First-principles data

At the r2SCAN+SOC level, Hf5ZrC2P2 [Amm2, no. 38] ((100) plane strained biaxially by -1.5%) shows an average DOS within approximately ±0.2 eV of the Fermi level of 0.318 states/eV per atom.

According to r2SCAN, Sn2Hg2SeTe3 [R-3m, no. 166] has an atomic volume of 29 Å³/atom.

At the rVV10 level, C10H12Br2CuN4O2 [P-1] (at 4 GPa) shows a lowest zone-centre optic mode frequency (negative when imaginary) of 57.05 1/cm.

According to EAM (force field), Fe7Ni3 [C2/m, no. 12] (uniaxial strain ε = -1% along [001]) has a strain energy of 0.528 meV atom⁻¹ and a tension-positive uniaxial stress of -1.115 GPa.

According to RPA@PBEsol, CrCo3 [I4/mmm, no. 139] (remark: doubtful: it includes the strain energy of another functional's geometry) has an E_form of 0.1 eV atom⁻¹.

At the HSE06 level, WMoAuAl5 [Pmm2] shows a lowest zone-centre optic mode frequency (negative when imaginary) of 80.22 1/cm.

According to PET-OMat-S (machine-learned potential), AgFeIr2 [Fm-3m, no. 225] has an E_form of 0.4 eV atom⁻¹.

According to LAK, NbFe2 [Fd-3m, no. 227] (AFM stacking of FM (001) layers) has a theoretical band gap Eg of 0.0 eV.

At the PBEsol level, Y2FeCoGe4 [C2, no. 5] (Amm2-ordered) shows a theoretical band gap Eg of 0.0 eV.

At the r2SCAN level, CrAs2 [Pnn2, no. 34] (P = 7.5 GPa) shows a lattice constant a of 5.334 Å, a b-axis lattice constant of 6.228 Å, a unit-cell edge length c of 2.993 Å, a density ρ of 6.742 g/cm³, an avg. NN distance rNN of 2.422 Å and a shortest As–neighbor distance in the first coordination shell of 2.413 Å.

At the HSE06 level, AuPd4 [I4/mmm, no. 139] shows an average DOS within approximately ±0.2 eV of the Fermi level of 1.069 states/eV per atom.

At the r2SCAN level, Nb2GaC MAX phase [P63/mmc, no. 194] shows an atomic volume of 14 Å³/atom.

At the HSE06 level, BeSe2 [Pnnm, no. 58] (P = 2 GPa) shows a theoretical band gap Eg of 1.0 eV.

At the PET-MAD-S 1.6 (machine-learned potential) level, Ge3Sn3S4Se2 [C2/m, no. 12] shows an atomic volume of 24 Å³/atom.

At the r2SCAN level, A15 V3Co (+2% equibiaxial strain in (110), other strain components zero) shows a theoretical band gap Eg of 0.0 eV.

According to GW (G0W0 from r2SCAN), AlSiO3 [P-31m, no. 162] ((0001) plane strained biaxially by +0.5%) has a theoretical band gap Eg of 8.1 eV.

According to r2SCAN, InAlB2N4 [P3m1, no. 156] has a lowest zone-centre optic mode frequency (negative when imaginary) of 87.98 1/cm.

At the PBEsol level, HfCr4In3 [P4/mmm] shows an atomic volume of 17 Å³/atom.

According to PET-MAD-S 1.6 (machine-learned potential), LaLiCu2Ni2 [P-3m1, no. 164] ((10-10) plane strained biaxially by -1%) has an atomic volume of 16 Å³/atom.

According to PBEsol, Zr3Fe2Cu [Cmmm, no. 65] ((001) plane strained biaxially by -1%) has an average DOS within approximately ±0.2 eV of the Fermi level of 0.733 states/eV per atom, a strain energy of 2.653 meV atom⁻¹ and a direction-averaged in-plane stress σip (positive for tension) of -2.480 GPa.

At the optB88-vdW level, WIrNi4 [F-43m, no. 216] ((001) plane strained biaxially by -1.5%) shows a theoretical band gap Eg of 0.0 eV.

According to HSE06+D3, C6H10Cl4N4Pt [P-1, no. 2] (P = 1.5 GPa) has a theoretical lowest direct band-gap energy E_dir of 4.015 eV.

At the WC level, orthorhombic ZnGeN2 [Pna21] shows a me* of 0.18 m_e.

According to r2SCAN+D3(BJ), HfTi2S6 [C2/m] has a density ρ of 4.273 g/cm³, an avg. NN distance rNN of 2.428 Å, a lattice constant a of 12.99 Å, a b-axis lattice constant of 3.487 Å, a unit-cell edge length c of 8.335 Å and a β angle of the conventional unit cell of 106.1 degrees.

At the CHGNet 0.3.0 (machine-learned potential) level, Sr2PtCu [P63/mmc, no. 194] ((0001) plane strained biaxially by -3%) shows a strain energy of 13.40 meV atom⁻¹ and a direction-averaged in-plane stress σip (positive for tension) of -2.210 GPa.

At the LDA level, CoNiCl6 [P-31m, no. 162] (+3% [0001] uniaxial strain, lateral dimensions fixed) (remark: doubtful: the average over energy may be far from the value at the Fermi level itself, and can even change the other way) shows an average DOS within approximately ±0.2 eV of the Fermi level of 0.535 states/eV per atom.

According to PBEsol+SOC, TaCo5 [C2/m, no. 12] has a net magnetic moment μ of 0.9 μ_B/atom.

According to HLE17, Fe6Al2N [P4/mmm, no. 123] has an average DOS within approximately ±0.2 eV of the Fermi level of 0.609 states/eV per atom, a spin polarization P close to the Fermi level of -55.72 % and a max. atomic spin moment ms of 2.575 μ_B.

At the PET-MAD-S 1.6 (machine-learned potential) level, MgScCuZn [P-43m, no. 215] shows an atomic volume of 17 Å³/atom.

According to r2SCAN, Sn2ZnCdTe4 [P3m1, no. 156] ((0001) plane strained biaxially by +2%) has a theoretical band gap Eg of 0.3 eV.

At the SCAN level, Ti3Ge [Pm-3n, no. 223] (remark: doubtful: it includes the strain energy of another functional's geometry) shows an E_form of -0.5 eV atom⁻¹.

According to PBEsol, Mn2Co3NiAu2N [Fmm2, no. 42] has an average DOS within approximately ±0.2 eV of the Fermi level of 0.703 states/eV per atom, a spin polarization P close to the Fermi level of -24.67 % and a max. atomic spin moment ms of 2.711 μ_B.